At the PET-OMat-S (machine-learned potential) level, AlZnPdBa [R3m] shows a ΔHf of -0.49 eV atom⁻¹.

According to WC, Sn2AgPd2 [P-3m1] has a ΔHf of -0.37 eV atom⁻¹.

According to SCAN+rVV10, LiBiS2 [R-3m] has a ΔHf of -0.66 eV atom⁻¹.

At the LDA level, HfSe2I2 [C2/m] (remark: doubtful: it includes the strain energy of another functional's geometry) shows a ΔHf of -1.05 eV atom⁻¹.

According to SOGGA, ordered CdGe0.5Si0.5As2 [I-4] has a ΔHf of -0.04 eV atom⁻¹.

At the HSE06 level, Pd3Nb2Ta [P4/mmm] (remark: doubtful: it includes the strain energy of another functional's geometry) shows a ΔHf of -0.36 eV atom⁻¹.

According to LAK, hexagonal ZrO (remark: doubtful: it includes the strain energy of another functional's geometry) has a ΔHf of -2.91 eV atom⁻¹.

According to r2SCAN, AlScNAs [R3m] has a ΔHf of -0.93 eV atom⁻¹.

According to SevenNet-l3i5 (machine-learned potential), PtNi3Fe2 [P4/mmm] has a ΔHf of -0.09 eV atom⁻¹.

According to PBEsol, SnAg4Sb [P4/mmm] has a ΔHf of 0.04 eV atom⁻¹.

According to OFR2, Al2AgAu2Sr [P-3m1] has a ΔHf of -0.54 eV atom⁻¹.

At the SCAN+rVV10 level, Hg2GePbBi4 [I-4] (remark: doubtful: it includes the strain energy of another functional's geometry) shows a ΔHf of 0.16 eV atom⁻¹.

According to MACE-MPA-0 (machine-learned potential), CuK4TlO2S [P4/mmm] has a ΔHf of -0.98 eV atom⁻¹.

At the SG4 level, PtIrSr2Ge6 [Amm2] shows a ΔHf of -0.65 eV atom⁻¹.

At the PBEsol level, GaV4GeC2 [P-6m2] shows a ΔHf of -0.59 eV atom⁻¹.

At the PBEsol level, MgCaSi [P63mc] shows a ΔHf of -0.40 eV atom⁻¹.

At the r2SCAN-L level, Lu2NS [P63/mmc] (remark: doubtful: it includes the strain energy of another functional's geometry) shows a ΔHf of -1.98 eV atom⁻¹.

According to PET-OMat-S (machine-learned potential), Sr2Mg2HfScPt4 [C222] has a ΔHf of -0.88 eV atom⁻¹.

According to HSE06+D3(BJ), ordered SnZr0.5Ti0.5S2Se2 [C2/m] has a ΔHf of -0.96 eV atom⁻¹.

According to BEEF-vdW, AgGeP [R3m] has a ΔHf of -0.01 eV atom⁻¹.

According to HSE06, HgPb3Se2Te2 [P3m1] has a ΔHf of -0.34 eV atom⁻¹.

At the PBEsol level, AuAgRb2S2 [P-6m2] shows a ΔHf of -0.63 eV atom⁻¹.

According to r2SCAN, ZnCu2GeTe3S [Cm] has a ΔHf of -0.29 eV atom⁻¹.

According to r2SCAN, SrPd2In5 [Immm] has a ΔHf of -0.56 eV atom⁻¹.